inward diffusion of F at the N-terminated ε-TaN(10-11) surface, 1.2 F atoms/nm², from its most stable site up to 2.15 Å deep to that 2.15 to 4.3 Å deep by RPBE on rescaled rev-vdW-DF2 geometries (remark: not checked against measurements; metastable, as a structure with a displaced host atom lies lower; the saddle leads to a state with a displaced host atom; not the effective barrier, as the route passes a lower minimum that would trap the atom) => energy of the saddle point relative to the starting site (without zero-point energy) 1.93 eV
outward hopping of F atoms at the CoSi2(110) surface with Co/Si termination, the most weakly bound atom of an adsorbed layer of 9.9 F atoms/nm² (8 per cell), with the others left on the surface, from its most stable site up to 2.15 Å deep to that on the surface by RPBE on rescaled rev-vdW-DF2 geometries (remark: not checked against measurements; the shallow and deep sites lie at nearly one depth; the layer reconstructs the surface, and other reconstructions may be lower; the saddle leads to a state with another adatom moved; not the effective barrier, as the route passes a lower minimum that would trap the atom) => energy of the saddle point relative to the starting site (without zero-point energy) 0.16 eV
inward hopping of C at the W (100) facet, 1.2 C atoms/nm², from its most stable site up to 2.15 Å deep to that 2.15 to 4.3 Å deep by rev-vdW-DF2 (remark: not checked against measurements; not the effective barrier, as the route passes a lower minimum that would trap the atom) => energy of the saddle point relative to the starting site (without zero-point energy) 2.64 eV
Si out-diffusion at the stepped Mo(321) surface, 1.8 Si atoms/nm², from its most stable site 2.15 to 4.3 Å deep to that on the surface by BEEF-vdW on rescaled rev-vdW-DF2 geometries (remark: not checked against measurements; metastable, as a structure with a displaced host atom lies over 1 eV lower; a whole plane shifted sideways, so it may depend on the slab's size; a lower route may have been missed; the saddle leads to a state with a displaced host atom; not the effective barrier, as the route passes a lower minimum that would trap the atom) => energy of the saddle point relative to the starting site (without zero-point energy) 0.06 eV